We ran DFT-r2SCAN on Ga1 Sr2 Zn3 in Fmmm, No. 69 and found that its Sr 4d partial density of states at the Fermi level per eV per Sr atom is 0.78, its Zn 3d partial density of states at the Fermi level per eV per Zn atom is 0.009, its Ga 4s partial density of states at the Fermi level per eV per Ga atom is 0.028 and its Ga 4p partial density of states at the Fermi level per eV per Ga atom is 0.90.